* As2CaCo4 (No. 136), (001) slab, film 9.0 angstroms in thickness: DFT-HSE06 (remark: doubtful: the cells may be in different spin or electronic states, so their differences needn't come from the stated change) highest spin moment of any atom 2.071 μ_B
* Cl2H2MnO (No. 62): PBEsol+U highest spin moment of any atom 4.648 μ_B
* scheelite GdNbO4, (001) slab, film 11.0 angstroms in thickness: HSEsol highest spin moment of any atom 6.937 μ_B
* Fr2MoAgBr6 (Fm-3m): OFR2 highest spin moment of any atom 2.468 μ_B
* Mg2SnSiN4 (P2221), neutral Si vacancy, 32-atom cell: DFT-r2SCAN highest spin moment of any atom 0.724 μ_B
* GeO8Zr3 (No. 121), substitutional Re on the Zr site (Re_Zr) (4-fold site), x_Re = 8.33%: r²SCAN+D3(BJ)-ATM (remark: doubtful: differences from other cells or methods may come from unequal k-meshes, smearings or other settings) highest spin moment of any atom 0.543 μ_B
* Fe2Pd3Pt4 (No. 12), (001) slab, film 15.4 angstroms in thickness: DFT-PBEsol (remark: doubtful: the result may have an error that comes from the set-up or the analysis) highest spin moment of any atom 3.260 μ_B
* Co4InO8 (No. 216): DFT-HSE06 highest spin moment of any atom 0.133 μ_B
* Cd2OS (P3m1), neutral Cd vacancy (next to 1 O), 36-atom cell: DFT (LDA) highest spin moment of any atom 0.000 μ_B
* Rb2RuCl4Br2 (I4/mmm), (100) surface, 3.6 Å film: r²SCAN+SOC highest spin moment of any atom 1.565 μ_B, maximum on-site orbital magnetic moment (absolute value) 0.109 μ_B
* Ge2NpRh2 (No. 139), (100) slab, film 4.0 angstroms in thickness: DFT-PBEsol (remark: doubtful: the result may have an error that comes from the set-up or the analysis) highest spin moment of any atom 3.377 μ_B
* O8V2Zn3 (No. 64), substitutional W on the Zn site (W_Zn) (site 2 of 2), 1 out of 6: DFT-r2SCAN (remark: doubtful) highest spin moment of any atom 0.882 μ_B
* CoF6Os (No. 148), (11-20) slab, film 13.0 angstroms in thickness: HISS highest spin moment of any atom 2.745 μ_B
* CrH6K3 (No. 225), (110) slab, film 11.9 angstroms in thickness: r²SCAN+rVV10 highest spin moment of any atom 2.342 μ_B
* Br5NiRb2 (No. 107): DFT-r2SCAN highest spin moment of any atom 0.916 μ_B
* Mg2MnSe3 (No. 44), (100) slab, film 6.3 angstroms in thickness: optPBE-vdW (remark: not the ground state) highest spin moment of any atom 4.283 μ_B